Calculated properties

At the HSE06 level, a Cl–C defect pair (Cl_i–C_Si) in Si (silicon) (total magnetization (μB): 1 for q = 0, 0 for q = -1, metastable minimum for q = -1) (remark: one charge would lose its carrier to a band) shows an ε(0/−) − E_v of 1.21 eV and an E_c − ε(0/−) of -0.07 eV.